Calculated properties

MgAg4Ga2 in Fddd, No. 70 was studied in DFT (r2SCAN), where its field gradient Vzz (Ga) equals 6.10 ×10²¹ V/m², its field gradient's asymmetry (Ga) equals 0.47, its quadrupole coupling size (Ga) equals 25.2 MHz and its highest NQR line (Ga) equals 13.1 MHz.
Ca3Al3NbSi2O14 in P321, No. 150 was studied in DFT (r2SCAN), where its bulk over shear modulus equals 2.23, its longitudinal sound speed equals 7.18 km/s, its transverse sound speed equals 3.80 km/s, its mean sound speed equals 4.25 km/s, its Debye temperature equals 555 K and its minimum lattice thermal conductivity equals 1.6 W/(m K).
YZrAg in Cmcm was studied in DFT (r2SCAN), where its mean Bader charge (Y) equals 1.46 e, its mean Bader charge (Zr) equals 0.08 e and its mean Bader charge (Ag) equals -1.55 e.
Within DFT (r2SCAN), CsZnRuF6 in Imma, No. 74 is found to have a quadrupole coupling size (Zn) of 12.3 MHz, a highest NQR line (Zn) of 3.68 MHz, a field gradient Vzz (Ru) of -21.2 ×10²¹ V/m², a field gradient's asymmetry (Ru) of 0.18, a quadrupole coupling size (Ru) of 236 MHz and a highest NQR line (Ru) of 70.2 MHz.
Within r2SCAN+U shifted to the HSE06 gap, K3Ce(PO4)2 in P21/m is found to have a refractive index at long wavelengths of 1.60, an electronic permittivity of 2.55, a refractive index at 589 nm of 1.61, a birefringence at long wavelengths of 0.008, a birefringence at 589 nm of 0.008 and a Abbe number of 86.
Ca4Pt4Ge3 in C2/c, No. 15 was studied in DFT (r2SCAN), where its states at the Fermi level per eV per atom of its element (Ca 3d) equals 0.19, its states at the Fermi level per eV per atom of its element (Pt 5d) equals 0.18, its states at the Fermi level per eV per atom of its element (Ge 4s) equals 0.026 and its states at the Fermi level per eV per atom of its element (Ge 4p) equals 0.33.
Within DFT (r2SCAN), BaRhPdSb2 in P4/nmm, No. 129 is found to have an absorption of a small sphere in water (400 to 700 nm) of 25 μm²/μm³ and an absorption of a small sphere in water (700 to 1350 nm) of 7.4 μm²/μm³.
Y4AsS3 in Pm-3m was studied in DFT (r2SCAN), where its absorption of a small sphere in water (400 to 700 nm) equals 40 μm²/μm³ and its absorption of a small sphere in water (700 to 1350 nm) equals 7.8 μm²/μm³.
YCuAuSi2 in I-4m2, No. 119 was studied in DFT (r2SCAN), where its shear modulus equals 67.0 GPa, its Young's modulus equals 171 GPa, its Poisson ratio equals 0.28, its density equals 7.94 g/cm³, its hydrostatic bulk modulus equals 126 GPa and its universal anisotropy index equals 0.25.
Within r2SCAN+rVV10, Na3AsSe3 in P213, No. 198 is found to have a distance to the next valence band of 0.00 eV.
Within DFT (r2SCAN), Y2TiSnO7 in Imma is found to have an energy of formation of -3.24 eV per atom.
YbMnO4 in I41/amd, No. 141 was studied in hybrid DFT (HSE06), where its sizes of the largest moments within atomic spheres (Mn) equals 1.54 μB and its sizes of the largest moments within atomic spheres (Yb) equals 0.99 μB.